[r2SCAN] In4Pd2Zn in No. 166: calculated band gap = 0.00 eV
[HSE06] BiBr6Na2Tl in No. 146: calculated band gap = 3.68 eV